Calculated properties

* amorphous SiO<sub>2</sub> (OH/Si = 1/6, modeled as Si<sub>36</sub>O<sub>75</sub>H<sub>6</sub>), reaction Si-O + CH3OH → Si-OCH3 + H-O of one molecule with one Si-O bond, IS, molecule beside a single 1.63 Å bond chosen for low E<sub>TS</sub>, 4 O around the attacked Si and 2 Si around the leaving O, whose other bond lies at 136° to this one: r2SCAN+rVV10 (remark: the glass is a bond-switching model; other bonds change too) q<sub>Bader</sub>(attacked Si) 3.26 e, AIM charge on the departing oxygen atom -1.62 e, Bader charge of the molecule-derived O -1.21 e, Bader charge of the transferred hydrogen 0.64 e
* low-cristobalite SiO<sub>2</sub>(101) (single-silanol coverage: 4.9 nm⁻²), band of the bend of OH bonded to Hf and Si (one mode per cell) at the reacting site after the step O-HfCl3* + H → O-HfCl2* + HCl (earlier: HfCl4 binds at O-H and loses Cl as HCl), supercell cross-section 1.6 nm²: r2SCAN+rVV10 (remark: not checked against measurements; the product may have lower forms) absolute IR intensity A per cell (E-field perpendicular to the surface) 120 km/mol
* Mo_Al at the (211) twin boundary in θ-CuAl<sub>2</sub>, solute on the Al site 0.8 Å away from the interface plane, boundary area of 0.74 nm² per solute atom: DFT-r2SCAN (remark: not checked against measurements) solute segregation energy, referenced to a substitutional site in bulk CuAl<sub>2</sub> (negative values favour segregation) -0.44 eV
* C<sub>2</sub>H<sub>4</sub> + bare rutile TiO<sub>2</sub>(110) system, adsorbed as the whole molecule, 0.87 per square nanometre: r2SCAN+rVV10 length of the shortest adsorbate-to-surface C-Ti bond 2.93 Å, largest change in C-C bond length on adsorption 0.008 Å, largest Δd(C-H) on adsorption 0.002 Å
* pristine bixbyite-type In<sub>2</sub>O<sub>3</sub>(111), C atom (bonded to 3 H and N; C-N 1.44 Å) of intact adsorbed HfCp(NMe2)3, coverage 0.56 × 10¹⁴ cm⁻²: HSE06 ΔSCF on r2SCAN+rVV10 geometries (remark: its lab check passed, but had no case like this; at best metastable, as a reacted form is lower) C 1s BE (vs. E<sub>vac</sub> of the adsorbate-free surface, one-point calibration to experiment) 290.43 eV
* Ni<sub>3</sub>Al in Pm-3m, No. 221, Cu₃Au-type, simple shear on the (111) plane in the [-1-12] direction, other stress components relaxed: DFT-PBEsol modulus of rigidity at low strain 67 GPa
* bare RuO2(110), ordered monolayer of the phosphonic acid C18H39O3P (R-PO(OH)2 → RPO3H* + H*, R = octadecyl, H* on a surface anion): BEEF-vdW on rev-vdW-DF2 geometries (remark: not checked against measurements; r2SCAN+rVV10's magnetism here may be an artefact; a small difference, which magnifies errors; at one density or more, a proton has passed between the heads, so the equation gives their average form; at one density or more, without spin, though the layer may be magnetic) grafting energy per additional molecule between grafting densities of 2.55 and 3.40 nm⁻² (negative = favourable) -1.6 eV
* monoclinic HfO<sub>2</sub>, complex of a substitutional lanthanum impurity at the hafnium site and an interstitial copper atom, total spin moment of 0 μB in the 0 charge state and 1 μB in the -1 charge state, with a metastable structure in the 0 charge state: DFT-r2SCAN (remark: one charge is never the lowest (negative U)) configuration-coordinate difference ΔQ between the q = 0 and q = -1 equilibrium geometries 2.80 amu^½ Å, ΔR<sub>max</sub> between charge states 0 and -1 0.21 Å
* Ni(CH2CHCH2)(CH2CHCH) adsorbed on Al-terminated Ni2Al3(10-11): rev-vdW-DF2 sum of net atomic Bader charges over the adsorbate -3.23 e, work function shift on adsorption at 1 adsorbate per 1.21 nm² -0.03 eV, highest harmonic vibrational frequency of the adsorbate 3087 cm⁻¹
* reaction RhCl(CO)<sub>3</sub>(g) + e⁻ → RhCl(CO)<sub>2</sub>⁻(g) + CO(g): CCSD(T)//ωB97X-D3(BJ) (remark: not checked against measurements) thermodynamic threshold (T = 0 K) -0.97 eV
* bare α-Al2O3(1-102), ordered monolayer of the phosphonic acid C4H11O3P (R-PO(OH)2 → RPO3H* + H*, R = butyl, H* on a surface anion), 2.74 molecules per nm², 2 per cell: BEEF-vdW on rev-vdW-DF2 geometries (remark: not checked against measurements; protons moved, so the layer isn't quite the equation's product) grafting energy per molecule from the vapour onto the ungrafted surface (favourable when negative) -3.72 eV
* Ti<sub>2</sub>AlC in P6<sub>3</sub>/mmc, No. 194, interstitial niobium atom: RPBE on r2SCAN geometries (remark: not checked against measurements; it pushes an atom of Ti off its site) dissolution energy of Nb, referenced to bulk Nb 2.14 eV
* SiC in F-43m, No. 216, interstitial Al at the core of the pure-edge Lomer dislocation with Si core atoms, Burgers vector 1/2⟨110⟩, line along ⟨110⟩, glide plane (001), core structure: 5/7 ring, one defect per 12.3 Å of line: DFT-r2SCAN (remark: this method missed its lab check in Si; the crystal between the cell's cores is strongly sheared) defect–dislocation binding energy at E<sub>F</sub> = E<sub>V</sub> + 0.34 eV, positive for attraction 3.20 eV, defect–dislocation binding energy at E<sub>F</sub> = E<sub>V</sub> + 1.66 eV, positive for attraction 5.41 eV
* Au atom migration along the coincidence-matched Rh(111)/TiN(111) heterointerface with Ti-terminated TiN, 16:13 surface unit cells, twist angle 13.9°, in-plane strain in TiN of -0.4% and -0.4%: RPBE (remark: the same calculation in r2SCAN missed its lab check; an idealized interface; metastable, as the host can rebuild around the defect) energy of the Au_Rh–V_Rh pair relative to the most stable Au state there 1.21 eV
* gas-phase ion-pair formation e⁻ + Ir(allyl)(CO)2 → Ir(allyl)(CO)⁻ + CO⁺ + e⁻: CCSD(T)//ωB97X-D3(BJ) (remark: not checked against measurements) thermodynamic threshold (T = 0 K) 15.17 eV
* Si dangling bond back-bonded to one Ge, one O and one Si near the interface of HfO<sub>2</sub>/SiO<sub>2</sub> on Si<sub>0.75</sub>Ge<sub>0.25</sub>(001) pseudomorphically strained to Si, 0.6 Å into the Si0.75Ge0.25 from interface 1, the upper (001) face of Si0.75Ge0.25 against SiO2, total charge -1, reaction: Si-H → bare Si + H in a nearby bond: DFT-r2SCAN (remark: one path at one site in one model; the bonds that change differ from those named; the same calculation in HSE06 missed its lab check) back-reaction barrier, E<sub>b</sub>,rev 0.50 eV